Simulation summary

We ran r2SCAN shifted to the HSE06 gap on BiCdS2Br [C2/m] and found that its long-wavelength refractive index is 2.73, its ε_∞ is 7.46, its refractive index at a wavelength of 589 nm is 2.99, its zero-frequency electronic birefringence Δn(0) is 0.263, its birefringence at 589 nm is 0.373 and its E_onset (direct absorption, α = 1/μm) is 3.02 eV.
When the 121Sb Mössbauer spectrum of KZnSb [P-6m2] is calculated with r2SCAN+rVV10, the Sb isomer shift δ (vs. InSb) is 1.35 mm/s, the electric quadrupole interaction parameter eQV_zz for antimony is 4.37 mm/s, the principal EFG component V_zz at the Sb site is -9.98 ×10²¹ V/m² and the asymmetry parameter of the electric field gradient at Sb is 0.00.
We ran HSE06 on Mn2OF3 [C2/m, no. 12] and found that its highest Mn on-site moment magnitude within atom-centered spheres is 4.18 μB.
We ran r2SCAN on MgIr2Ga2 [P4/mbm, no. 127] and found that its mean net atomic charge of Mg from Bader analysis is 1.58 e, its mean net atomic charge of Ir from Bader analysis is -1.38 e and its mean net atomic charge of Ga from Bader analysis is 0.59 e.
We ran HSE06 on Cs2KPaF8 [I-4m2, no. 119] and found that its calculated bandgap energy is 6.7 eV.
When LaYMg2 [P4/mmm, no. 123] is calculated with r2SCAN, the colour parameter L* is 81, the a* value is 4, the b* coordinate in CIELAB colour space is 1 and the C* (CIELAB color) is 4.
When FeGa2Se4 [P-42m, no. 111] is calculated with r2SCAN, the band gap pressure coefficient is 22.9 meV/GPa, the calculated change in band gap per unit volumetric strain is -1.08 eV, the calculated volume deformation potential of the minimum direct band gap is -2.26 eV, the volume dependence of the magnetic moment, ∂ln m/∂ln V is 0.09 and the bulk modulus under hydrostatic loading is 47.2 GPa.
When VRuB [P-62m, no. 189] is calculated with r2SCAN, the V 3d PDOS at E_F (states/eV/V atom) is 0.96, the Ru 4d PDOS at E_F (states/eV/Ru atom) is 0.33 and the B 2p PDOS at E_F (states/eV/B atom) is 0.057.